DFT results

Ta4Os2NiPdSn4 (No. 82), (001) in-plane biaxial strain of +3%
functional: r²SCAN0+SOC
calculated band gap: 1.2 eV

ScV2B6 (No. 191), P6/mmm ordering, 50% unlike pairs
functional: HSEsol
calculated band gap: 0.0 eV

PdNi5B2 (No. 71)
functional: LDA
calculated band gap: 0.0 eV

Sb2Ga2NAs3 (No. 156)
functional: HSE06
calculated band gap: 0.0 eV

Mo4Cr (No. 87)
functional: PBEsol
calculated band gap: 0.0 eV

Nb2GaSn3 (No. 43), with the lattice vectors of Nb2Sn3Pb
functional: HSE06
calculated band gap: 0.0 eV

Ta6FeSb2 (No. 189)
functional: HSE06
calculated band gap: 0.0 eV

Co4FePtNi12 (No. 2), uniaxial [100] strain of -1%
functional: HSE06
calculated band gap: 0.0 eV

C6H17PN2O5 (No. 2)
functional: ωB97X
calculated band gap: 11.2 eV

C2Cl16Si6 (No. 2), pressure: 1.5 GPa
functional: revPBE0
calculated band gap: 6.7 eV

Cu2GaAlO2Se2 (No. 5)
functional: r2SCAN
calculated band gap: 0.0 eV

TaW7 (No. 12), uniaxial [100] strain of -0.8%
functional: HSE06
calculated band gap: 0.0 eV